DFT results

- NbWS₂Se₂ in Cm: DFT (LDA) (remark: doubtful: it includes the strain energy of another functional's geometry) formation energy -1.0 eV/atom
- Sn₂S₃Se in Pmc2₁, isolated sheet, 1-layer slab: PBE+D3 (remark: doubtful: it includes the strain energy of another functional's geometry) formation energy -0.4 eV/atom
- CaGaGeH in P3m1: LAK (remark: doubtful: it includes the strain energy of another functional's geometry) formation energy -0.4 eV/atom
- CsKSe in F4̄3m: revTPSS (remark: doubtful: it includes the strain energy of another functional's geometry) formation energy -1.1 eV/atom